DFT results

When AsS⁺ → As⁺ + S in the gas phase is calculated with ωB97M-V//ωB97X-D3(BJ) (remark: not checked against measurements; an atom's spin-orbit lowering may be too small), the 0 K dissociation energy is 5.74 eV.